Calculated properties

| Crystal | Space group | Case | Functional | Remark | Result |
|---|---|---|---|---|---|
| a-In-Ga-O (cation ratio In:Ga = 3:1) | - | In atom (neighbours O at 2.03, 2.10, 2.10, 2.20 and 2.34 Å; nearest metal Ga at 3.19 Å; 2.36 Å from the defect) at an O vacancy (charge +2; the missing O was bonded to 2 In and 2 Ga; nearest metals Ga at 2.2 Å, Ga at 2.3 Å, In at 2.3 Å, In at 2.4 Å and Ga at 3.6 Å) | HSE06 on r2SCAN geometries | such values missed their lab check, which had only other elements; a learned potential made the glass | ¹¹⁵In NQCC (C_Q) -270 MHz; quadrupolar asymmetry parameter η_Q 0.65 |
| (110) twin grain boundary in MnP-type NiSi decorated with interstitial B atoms | - | 1.47 solute atoms/nm² | LAK + Landauer transport | the same calculation in r2SCAN missed its lab check on pure metals' clean boundaries; may not be converged | change in specific resistance relative to the clean grain boundary 0.4 fΩ m²; Sharvin-corrected specific resistance 1.59 fΩ m²; mean electron reflectivity 48.8 %; Landauer conductance per unit area 0.3068 ×10¹⁵ S/m² |
| single iron adatom at the B-type step edge, with its triangular microfacet, on platinum (111) | - | - | transition-state theory on RPBE with PBEsol's prefactor | the same calculation in r2SCAN+rVV10 missed its lab check on barriers | rate constant k(25 °C) per path for descent of the step by hopping 13000 s⁻¹; rate constant k(100 °C) per path for descent of the step by hopping 610000 s⁻¹; rate constant k(250 °C) per path for descent of the step by hopping 5.1e+07 s⁻¹; rate constant k(400 °C) per path for descent of the step by hopping 5.9e+08 s⁻¹ |
| an O vacancy with added N near the interface of amorphous SiO2 on β-Ga2O3(-201) | - | 1.0 Å into the β-Ga2O3 from interface 1 | TASK | one site in one model; shallow levels aren't counted; includes a wider rearrangement of the stack | ground-state charge q at the n-type limit (E_F = CBM) of β-Ga₂O₃ -1 e |
| In_2 cluster on monolayer MoTe₂ | - | putative global minimum, unreacted with the surface | r2SCAN+rVV10 | this method missed its lab check | binding energy per atom relative to isolated adatoms (positive = bound) 0.10 eV; energy to remove one atom from the cluster as an isolated adatom 0.20 eV; binding energy per atom relative to free atoms (positive = bound) 1.41 eV |
| cleavage of the Si-C bond of SiF₃-C₂H₅ by water in aqueous solution, with SiF₃-C₂H₅ as a cluster model of a low-k film as made or after a plasma | - | in neat water with 3 additional explicit waters, associative route | LC-ωPBE-D3(BJ)/SMD//B3LYP-D4 | this method missed its lab check | complexation free energy at 25 °C (reactant complex minus separated reactants) 24.3 kJ mol⁻¹; Gibbs free energy of the intermediate (adduct) relative to the separated reactants at 25 °C 33.4 kJ mol⁻¹; free energy of the second transition state (Si–C bond breaking, 2 hydrogen transfers) with respect to the isolated reactants at 25 °C 145.1 kJ mol⁻¹; Gibbs free energy change from the separated reactants to the product complex at 25 °C -63.4 kJ mol⁻¹ |
| Si₀.₅Ge₀.₅(100)-(2×1) with its dimer atoms each bearing one H | - | etch step (*Ge)SiF3 + HF(g) + H2O(g) → *GeH + H2O(g) + SiF4(g) (HF breaking the last Si-Ge back bond, with H2O as the proton's relay; once the site has reacted with 2 HF), initial first coordination shell of one Si: F at 1.58, 1.59, 1.59 Å and Ge at 2.37 Å, in-plane cell area 1.22 nm² | ωB97M-V//r2SCAN+rVV10 with a CCSD(T) cluster correction | not checked against measurements; one random arrangement of the alloy | total adsorption energy of both molecules before reaction, negative if bound -0.76 eV; overall reaction energy, separated reactants to separated products -1.38 eV; energy change from the separated reactants to the products as adsorbed, desorption not included -1.88 eV; energy required to desorb both product molecules into the gas phase 0.50 eV |
| single Ga-for-Si substitution in the top atomic plane of the Mo/Si-terminated tetragonal MoSi₂(110) slab | - | - | rev-vdW-DF2 | - | h_Ga above the clean-surface top atomic plane 0.21 angstrom; shift of Ga from its lattice site 0.21 angstrom; r(Ga–nearest Si) 2.56 angstrom; r(Ga–nearest Mo) 2.70 angstrom; Bader charge on Ga 0.10 e; maximum host-atom displacement Δr_max 0.07 angstrom |
| Ni₂Si | Pnma | Fe substitutional on Si (FeSi) | RPBE on r2SCAN geometries | not checked against measurements | defect formation energy of dissolved Fe, chemical potentials fixed by bulk Fe and bulk Si 1.56 eV |
| interstitial B at the coincidence interface of tetragonal MoSi2(110) with TiN(001) | - | energetically preferred site, 1.06 nm² of interface per solute atom, 6:12 surface cells matched at 1.7°, mismatch strain of 2.7% and -3.8% taken up by TiN | r²SCAN | an idealized interface, with no sites tried inside the TiN | shortest B-N distance from the solute 1.45 angstrom; Bader charge on the B solute atom -0.67 e; B solute Voronoi volume 9.4 Å³ |
| single Zr-for-Si substitution 0.6 Å under the mixed Co–Si termination of CoSi(100) | - | - | rev-vdW-DF2 | this method missed its lab check on pure metals; the clean slab may be magnetic | substitution energy E_sub (Zr on the Si site, elemental solid reference states) 0.25 eV |
| gas-phase reaction Al(CH3)3 + Si(OH)3(Si(OH)3) → Al(Si(OH)3)(CH3)2 + Si(OH)3(CH3) | - | second reactant: a molecular model of an oxygen vacancy, which is an Si-Si bond; surface modeled: silica | r2SCAN-D4//ωB97X-D3(BJ) | not checked against measurements; another of the model's groups binds in the highest saddle, which may lie too low | enthalpy change at 298 K from the separated reactants to the singlet activated complex of step 2 of 2 -38.3 kJ mol⁻¹ |
| 4H-CSi | - | Si-N pair (SiC–NC), 4H polytype, charge +1, on the C site with 4 Si at 1.89 Å and the C site with 4 Si at 1.88 to 1.90 Å, atom: C with 4 Si at 1.88 to 1.91 Å, 3.0 Å from the defect | HSE06 ΔSCF on r2SCAN geometries | such values missed their lab check | C 1s core-level shift relative to the same site in the perfect crystal 0.58 eV; C 1s XPS chemical shift vs. the mean of all carbon sites in the defect-free crystal 0.60 eV |
| amorphous Hf₄₁Si₁₁N₄₈ with one Hf atom replaced by Ge | - | averaged over sites | r²SCAN | not checked against measurements; a learned potential made the glass; some hops end in hardly any well; sites were chosen for an easy hop of the host's atom | migration barrier into a neighboring Hf vacancy 0.65 eV |
| zinc blende GaP | F-43m | Hf substitutional on Ga (HfGa), charge 0, spin 1/2, about D2 symmetry, nucleus: Ga with 4 P at 2.35 to 2.36 Å, 3.9 Å from the atom with the most spin, mean of 4 alike, the higher in isotropic coupling's size of 2 such | HSE06 | the isotropic part lacks core polarization | Fermi contact term for ⁶⁹Ga 99.4 MHz; b(⁶⁹Ga) (axial hf term, A∥ = a + 2b) 1.97 MHz |
| interstitial H in amorphous In-Ga-Zn-O with an In:Ga:Zn atomic ratio of 2:3:1 | - | S3 (174-atom structural model) | DD-PBE0 + transition-state theory with r2SCAN prefactors | a learned potential made the glass; the activation energy is too high, to judge by measurements | defect diffusivity at 100 °C in charge state +1, as log10(D in cm²/s) -16.8 |
| bare C54-TiSi2(001) | - | C atom (bonded to 3 H and N; C-N 1.47 Å; one of 3 alike) of intact adsorbed W(NtBu)2(NMe2)2, coverage 0.64 per nm² | r2SCAN ΔSCF on r2SCAN+rVV10 geometries | its lab check passed, but had no case like this; the thin slab distorts; the surface is metastable, as it has a lower form; partly dissociated, with a bond stretched by over 18%; a bond of the surface opens | C 1s core-level binding energy relative to E_F (calibrated against one experimental peak) 285.18 eV |
| P substituting for Si at the coincidence interface of B20 CoSi(001) with N-terminated TiN(111) | - | 1 solute per 1.15 nm², 6:15 surface unit cell match, twist angle 0°, TiN strain 1.5% and -2.4% | RPBE | not checked against measurements; an idealized interface, with no sites tried inside the TiN; the host has moments that may be an artifact; the interface was relaxed in a higher electronic state | lowest segregation energy, referenced to a substitutional site in bulk CoSi (negative values favour segregation) -0.47 eV |
| polar orthorhombic (Pca21) Hf0.5Zr0.5O2 with Sn on 6.25% of the cation sites | - | (111) film at +2% biaxial strain, one quasi-random Hf15Zr15Sn2O64 cell, uniform polarization reversal with oxygen crossing the cation planes, through Pbcm | r2SCAN+rVV10 | - | transition-state volume per cation 33.66 Å³; computed band gap (at the transition state) 4.21 eV |
| zinc blende InP | - | Ru substitutional on In (RuIn), total spin moment of 0 μB in the +1 charge state and 1 μB in the 0 charge state | HSE06 | such values missed their lab check | emission FWHM at 0 K for electron capture in charge state +1 0.14 eV; emission bandwidth at 0 K for hole capture by a center of charge 0 0.14 eV |
| the reactant complex of the gas-phase ligand exchange TaH3Cl2 + SiH4 → TaH4Cl + SiH3Cl | - | singlet | ωB97X-D3(BJ) | - | distance between the Ta and Cl atoms whose bond is broken in the reaction 2.28 angstrom; Mayer bond order of the reaction's scissile Ta–Cl bond 1.18; distance between the Si and H atoms whose bond is broken in the reaction 1.51 angstrom; Mayer bond order of the reaction's scissile Si–H bond 0.73; r(Ta–H) for the bond made in the reaction 2.14 angstrom; MBO(Ta–H) for the bond formed during the reaction 0.17 |
| rutile (O₂Ti) | - | Cr substitutional on Ti (CrTi), charge 0, spin 1, about C2 symmetry, nucleus: Ti with 6 O at 1.85 to 2.09 Å, 3.55 Å from the atom with the most spin, mean of 2 alike | PBEsol on HSE06 geometries | hardly checked against measurements for such a metal | isotropic hyperfine parameter a for ⁴⁷Ti -0.83 MHz; A_dip(⁴⁷Ti) (A∥ = A_iso + 2A_dip) -0.31 MHz |
| protonolysis reaction TaH(CH₃O)₄(g) + H₂(g) → TaH₂(CH₃O)₃(g) + CH₃OH(g) | - | - | ωB97X-D3(BJ) | - | d(Ta–H) of the new bond in the first product 1.79 angstrom; Mayer bond order of the new Ta-H bond in the first product 0.98; q_Ta (Hirshfeld, product 1) 0.70 e; r(H–O) for the bond formed in the second product 0.96 angstrom; Mayer bond order (MBO) of the newly formed H–O bond in the second product 0.98 |
| amorphous InGaZnO_x (In/Ga/Zn molar ratio 4/1/1) | - | In atom (neighbours O at 2.13, 2.15, 2.16, 2.16 and 2.22 Å; H at 2.01 Å; nearest metal In at 3.19 Å; 2.01 Å from the defect) at an O vacancy holding one H (charge -1; as H on metal; the missing O was bonded to 3 In; nearest metals In at 2.0 Å, In at 2.1 Å, In at 2.3 Å, In at 3.1 Å and In at 3.3 Å) | r²SCAN | such values missed their lab check, which had only other elements; a learned potential made the glass; metals trap two of the electrons, and in HSE06 such forms are almost never as stable as charge +1; includes a lasting rearrangement of the glass | ¹¹⁵In NQCC (C_Q) -89 MHz; quadrupolar asymmetry parameter η_Q 0.64 |
| perovskite cell of 8 SrHfO₃ units with 1 of its hafnium atoms replaced by cerium | - | single-domain P-1 phase at 0 K, strain fixed at the stress-free geometry, pseudocubic a ≤ b ≤ c | r2SCAN+rVV10 with PBEsol's Born charges and ε∞ | not checked against measurements | ε_r along a between E = −1 and +1 MV/cm 31.1; P_a(1 MV/cm) − P_a(0) 2.67 μC/cm2; energy storage density at 1 MV/cm along the a axis 1.33 J/cm³ |
| amorphous Ga-Zn oxide (Ga:Zn = 1:1) | - | 14 O atoms (those within 4 Å of the defect) at an O vacancy (charge +2; the missing O was bonded to 2 Ga and 1 Zn; nearest metals Ga at 2.0 Å, Ga at 2.1 Å, Zn at 2.5 Å, Ga at 3.3 Å and Ga at 3.4 Å) | r²SCAN | not checked against measurements; a learned potential made the glass; without the cell's charged background, about 0.2 eV higher per unit of positive charge | mean initial-state ΔE_B(O 1s) relative to the same atoms with no defect 0.35 eV |
| the reaction Rh(C2H4)2(acac)* → Rh(CH3C(O)CHC(CH2)O)(C2H4)2* + H* on Rh(111) precovered with 5.1 C2H5 per nm² | - | 1.57 nm² cell, acac: acetylacetonate | r2SCAN+rVV10//rev-vdW-DF2 | the same calculation in rev-vdW-DF2 missed its lab check on clean surfaces' barriers; the barrier may be too high, as the path starts above the reactants' lowest state; the slab's lower magnetic state isn't used; it binds differently on the clean surface | transition-state destabilization relative to the clean surface, both energies referenced to the gas (positive = less stable) 3.24 eV |
| surface reaction SiH₃Cl* → SiH₂Cl* + H* on silicon-terminated CoSi₂(111) precovered with 6.3 CH₂CHCH₂/nm² | - | supercell area of 1.12 nm² | rev-vdW-DF2 | the barrier may be too high, as the path starts above the reactants' lowest state; the surface itself rearranges; the layer rearranges into a higher form than its reference, and a lower one may exist; the search may have missed a lower arrangement of the layer; a lower path may have been missed; DFT didn't follow the whole path | d(Si–H) at the transition state for the bond being cleaved 1.79 angstrom; ν‡ (magnitude of the imaginary frequency, fixed slab) 892 1/cm; net charge on the adsorbate at the saddle point (Bader partitioning) -0.29 e; ZPE correction to the forward barrier -0.04 eV |
| InAlP2 (P-4m2) with C on 6.25% of the In sites (6.8×10²⁰ cm⁻³) | - | ordered alloy, periodic array of neutral dopants, at the undoped r2SCAN lattice, site symmetry m, no spin-orbit coupling | TASK on r2SCAN geometries | not checked against measurements; another form is close in energy, and other methods may prefer it; other states lie between the host-like edges; the band edge that is followed isn't the host's outermost in this method | computed energy gap change due to doping, between the band edges of host character 0.017 eV |
| otherwise clean GaN(10-10) with one Si atom in the nearest like top site that isn't bonded to the site | - | reaction CH3* + H* → CH4(g) (recombinative desorption) at two bonded surface atoms (Ga-CH3 and N-H), 1.32 nm² supercell | r2SCAN+rVV10 | this method missed its lab check on barriers | forward reaction barrier, E_a,fwd 2.38 eV; reverse activation barrier measured from the adsorbed final state 1.00 eV |
| reaction AlCl3* → AlCl2* + Cl* on Al-terminated RuAl(100) precovered with 2.5 Me-amd per nm² | - | 1.61 nm² cell, Me-amd: N,N'-dimethylacetamidinate | rev-vdW-DF2 | this method missed its lab check on clean surfaces' barriers; the layer rearranges into a higher form than its reference, and a lower one may exist; the barrier may be too high, as the path starts above the reactants' lowest state; the saddle has no imaginary mode on a rigid slab | reaction barrier measured from the adsorbed reactant 0.49 eV |
| SiF₃-Si(SiH₃)₂GeH₃/F⁻ etch reaction (SiGe cluster model, Si-Si bond breaking, aqueous) | - | 3 additional explicit H₂O, etchant at 1 mol L⁻¹, alternative pathway (associative) rather than the lowest found | ωB97M-V/SMD//B3LYP-D4 | this method missed its lab check; rough, as a constrained structure stands in for a saddle | Gibbs free energy of activation ΔG‡ at 25 °C for the greatest climb from the reactants or any previously reached minimum 45.8 kJ mol⁻¹ |